Computed values

We ran r2SCAN+D4 on orthorhombic GeS [Pnma] and found that its ΔH_f is -0.27 eV per atom. When it is measured, the formation enthalpy is -69 kJ/mol (orthorhombic).
We ran HSE on Cu1 Hf3 Na1 Pt3 Sb2 Sn2 [No. 160] and found that its calculated minimum direct band gap is 1.05 eV.
When Ge1 O6 Si1 Sn1 [No. 149] (temperature: 300) is calculated with r²SCAN, the κ_ph ∥ c (300 K, BTE, r2SCAN) is 32.20 W/(m·K).
When Os2IrSi4 [I41/a] is calculated with r2SCAN, with independent particles, the extinction coefficient k of the film at 365 nm is 1.98 and the film RI at 365 nm is 3.74.
When Al2 Hg1 S2 [No. 187] is calculated with r2SCAN+rVV10, the shear elastic modulus is 15 GPa and the Young's modulus (Y) is 38 GPa.
We ran r²SCAN on Hf2 Hg1 O12 Sr3 Zr2 [No. 148] and found that its magnetization M is 0.00 μB/atom.
When Na5NiO4 [Pbca] is calculated with r2SCAN+U, the ΔH_f is -1.38 eV per atom.
We ran r2SCAN+rVV10 on Cd1 O2 Tl2 [No. 164] and found that its cell volume per atom is 18.4 Å³/atom.
When Fe2 Ga1 [No. 65] is calculated with r²SCAN, the magnetization M is 1.71 μB/atom.
When Hf3 O8 Pb1 [No. 3] is calculated with a calculation of effective masses (r2SCAN on HSE06's structure, without spin-orbit coupling), the DOS effective mass of electrons m_de is 2.07 m_e, the density of states effective mass of holes m_dh is 8.03 m_e, the direction-averaged hole mass is 4.18 m_e, the closest approach in energy of the next band to the lowest conduction band in the vicinity of the CBM is 2.55 eV, the m*_e along the lightest axis is 1.00 m_e and the electron effective mass in the heaviest direction is 2.69 m_e.
We ran r2SCAN+rVV10 on NaC6 [P6/mmm] and found that its cell volume per atom is 10.2 Å³/atom.
When Ba2 F1 K1 O4 Si1 [No. 140] is calculated with r²SCAN, the ε_∞ is 2.97, the lowest zone-center optical phonon frequency is -35 cm^-1 and the highest zone-centre phonon wavenumber with the longitudinal-optical (LO) correction is 965 cm^-1.
We ran isotropic Eliashberg theory in r2SCAN on Mg1 S2 Sc1 [No. 166] (spin-orbit: if heavy) and found that its T_c from the isotropic Eliashberg equations using r2SCAN with any SOC correction applied is 0.2 K.
We ran r2SCANh on As1 Hg1 P1 [No. 33] and found that its calculated minimum direct band gap is 1.49 eV, its bandgap calculated with spin–orbit coupling (SOC) is 1.46 eV, its crystal density is 6.75 g/cm³ and its energy above the lowest-energy combination of other phases is 39 meV/atom.
When S4 Sn3 Sr1 [No. 146] is calculated with r2SCANh, the magnetization M is 0.00 μB/atom.
When CuGa3As2Te2 [P-4m2] is calculated with HSE, the calculated minimum direct band gap is 0.93 eV.